CdKRb2F5 (P4/mmm, #123) | r2SCAN | density 3.85 g/cm³ | decomposition energy (negative if stable) 32 meV/atom | cohesive energy 3.64 eV/atom